transition-state theory on HSE06-D3(BJ)//r2SCAN+rVV10 gives the reaction Ru(tmm)(CO)3 → RuC7H6O3* (in which the surface's O-H bond parts; Ru(tmm)(CO)3 = tricarbonyl(trimethylenemethane)ruthenium) at a full inhibitor layer of (dimethylamino)trimethylsilane (bound by SiMe3(NMe2) + H* → SiC3H9* + C2H7N; 3.1 per nm²) on hydroxylated monoclinic HfO2(-111), with 2.3 terminal OH and 2.3 bridging OH per nm² (1.31 nm² cell, gas at 10 Pa) (remark: not checked against measurements; a higher saddle may lie on the way; other bonds change too; with estimated vibrations) a log10 of the reverse rate constant in s⁻¹ (250 °C) of 9.9.
transition-state theory on optB88-vdW//r2SCAN+rVV10 predicts that bis(ethylbenzene)molybdenum adsorbed on O-terminated TiN(111) with 1 ML O on the sites of the next N layer and H on 1/3 of the O atoms (1.62 nm² supercell, gas pressure 10 Pa) (remark: not checked against measurements) has a log10 of the equilibrium fractional coverage by the intact molecule, ignoring reactions (250 °C) of -1.1.